DFT results

rhombohedral ScInSe2 (11-20) surface (space group R3m, No. 160), 9.6 Å slab
functional: r²SCAN+SOC
CBM depth below vacuum: 3.77 eV

WMoS3Se, nanosheet
functional: BLYP
remark: doubtful
CBM depth below vacuum: 4.04 eV

monoclinic YO2 (0 1 0) surface (space group C2/m, No. 12), 3.7 Å slab
functional: HSE06 hybrid DFT
CBM depth below vacuum: 1.43 eV

trigonal Ga4NP2As (11-20) surface (space group P3m1, No. 156), 7.4 Å slab
functional: r²SCAN+D3(BJ)+SOC
CBM depth below vacuum: 3.99 eV

orthorhombic SrPb4Se5 (0 1 0) surface (space group Immm, No. 71), 12.2 Å slab
functional: HSE06 hybrid DFT
CBM depth below vacuum: 2.99 eV

monoclinic ordered Mg0.25Zn0.75S (0 1 0) surface (space group Cm, No. 8), 7.7 Å slab
functional: r2SCAN meta-GGA
CBM depth below vacuum: 3.13 eV

tetragonal ordered GaP0.8Sb0.2 (1 0 0) surface (space group I-4, No. 82), 17.6 Å slab
functional: r²SCAN+D3(BJ)
CBM depth below vacuum: 3.54 eV

KAg3Te2 (space group C2/m), (100) surface, 15.7 Å film
functional: PBEsol+D3
CBM depth below vacuum: 3.54 eV